We ran DFT (r2SCAN) on non-crystalline silicon zirconium aluminum oxynitride (Zr/(Si+Zr+Al) = 0.12, Al/(Si+Zr+Al) = 0.09, N/(N+O) = 0.48) (remark: a learned potential made the glass) and found that its static dielectric constant is 8.42.

We ran r2SCAN with HSE06's shift on amorphous C52Si24N14B10 at 2.998 g/cm³ (remark: a learned potential made the glass; this method failed a lab check: refractive index) and found that its index of refraction (n) for 633 nm light is 2.969.

When non-crystalline Zr0.6Si0.4O2 is calculated with DFT (r2SCAN) (remark: a learned potential made the glass), the static dielectric constant is 12.3.

We ran r2SCAN with HSE06's shift on non-crystalline Ge0.43Sb0.07Se0.5 (remark: a learned potential made the glass; this method failed a lab check: Tauc gap, between like materials) and found that its calculated optical band gap (Tauc) is 0.588 eV.

When amorphous Sn68In32 oxide is calculated with DFT (r2SCAN) (remark: a learned potential made the glass), the static dielectric constant is 15.8.

We ran DFT (r2SCAN) on a-W0.5Co0.12B0.38 (remark: a learned potential made the glass) and found that its density is 14.84 g/cm^3, its average coordination number is 11.4, its mean bond length ⟨d⟩ is 2.534 Å and its formation energy is 0.0149 eV/atom.

When amorphous Si50K28Na22 oxide is calculated with DFT (r2SCAN) (remark: a learned potential made the glass), the static dielectric constant is 5.89.

When non-crystalline Ga0.115As0.24Sb0.22Se0.425 is calculated with hybrid DFT (HSE06) (remark: a learned potential made the glass), the calculated Eg excluding tail states is 1.76 eV.

We ran r2SCAN+rVV10 on amorphous Si77Al23 oxynitride with 20% N (remark: a learned potential made the glass) and found that its density is 2.576 g/cm^3, its Young's modulus E is 110 GPa, its mean cationic coordination number ⟨CN⟩ is 4.06, its mean bond length ⟨d⟩ is 1.686 Å and its formation energy is -2.55 eV/atom.

When non-crystalline silicon magnesium boron oxynitride (Mg/(Si+Mg+B) = 0.29, B/(Si+Mg+B) = 0.09, N/(N+O) = 0.38) is calculated with r2SCAN+rVV10 (remark: a learned potential made the glass), the mean bond length ⟨d⟩ is 1.796 Å and the formation energy is -2.19 eV/atom.

We ran DFT (r2SCAN) on non-crystalline silicon tantalum oxynitride (Ta/(Si+Ta) = 0.38, N/(N+O) = 0.4) (remark: a learned potential made the glass) and found that its calculated Eg including tail states is 2.27 eV.

We ran DFT (r2SCAN) on a-Fe0.71Co0.15B0.14 (remark: a learned potential made the glass) and found that its density is 7.598 g/cm^3, its average coordination number is 12.3, its mean bond length ⟨d⟩ is 2.495 Å and its formation energy is 0.0489 eV/atom.

When amorphous Sb29Ge23Se39Te9 is calculated with r2SCAN with HSE06's shift (remark: a learned potential made the glass), the index of refraction (n) for 1550 nm light is 4.042.

When amorphous Ge47Se36Te17 is calculated with r2SCAN+rVV10 (remark: a learned potential made the glass), the density is 5.013 g/cm^3, the Young's modulus E is 27.7 GPa, the average coordination number is 2.93, the mean bond length ⟨d⟩ is 2.573 Å and the formation energy is -0.0710 eV/atom.

When non-crystalline Zr0.51Bi0.35La0.14O1.755 is calculated with r2SCAN with HSE06's shift (remark: a learned potential made the glass), the calculated optical band gap (Tauc) is 3.70 eV and the index of refraction (n) for 633 nm light is 2.250.

When non-crystalline boron yttrium silicon aluminum oxynitride (Y/(B+Y+Si+Al) = 0.3, Si/(B+Y+Si+Al) = 0.19, Al/(B+Y+Si+Al) = 0.17, N/(N+O) = 0.05) is calculated with r2SCAN with HSE06's shift (remark: a learned potential made the glass), the calculated optical band gap (Tauc) is 6.23 eV and the index of refraction (n) for 633 nm light is 1.730.

We ran r2SCAN with HSE06's shift on non-crystalline Ta0.5Ti0.24La0.15Nb0.11O2.23 (remark: a learned potential made the glass) and found that its calculated optical band gap (Tauc) is 4.33 eV and its index of refraction (n) for 633 nm light is 2.156.

When amorphous Hf57Nb43 oxide is calculated with r2SCAN with HSE06's shift (remark: a learned potential made the glass), the calculated optical band gap (Tauc) is 4.29 eV and the index of refraction (n) for 633 nm light is 2.150.

When non-crystalline Ta0.55Al0.18Nb0.16Hf0.11O2.265 is calculated with r2SCAN+rVV10 (remark: a learned potential made the glass), the density is 6.588 g/cm^3, the Young's modulus E is 88.0 GPa, the mean cationic coordination number ⟨CN⟩ is 5.52, the mean bond length ⟨d⟩ is 1.961 Å and the formation energy is -3.08 eV/atom.

When amorphous Sb22Ge15Se50Te13 is calculated with r2SCAN with HSE06's shift (remark: a learned potential made the glass), the index of refraction (n) for 1550 nm light is 3.102.

When non-crystalline Si0.5Al0.25Y0.25O1.75 is calculated with r2SCAN with HSE06's shift (remark: a learned potential made the glass), the calculated optical band gap (Tauc) is 6.41 eV and the index of refraction (n) for 633 nm light is 1.654.

When non-crystalline Zn0.75Ga0.2W0.05O1.2 is calculated with DFT (r2SCAN) (remark: a learned potential made the glass), the static dielectric constant is 12.9.

When amorphous Si95Li5 oxide is calculated with DFT (r2SCAN) (remark: a learned potential made the glass), the static dielectric constant is 3.99.

When amorphous As40Ga10Se32.5Te17.5 is calculated with r2SCAN+D3 (remark: a learned potential made the glass), the formation energy is -0.0868 eV/atom.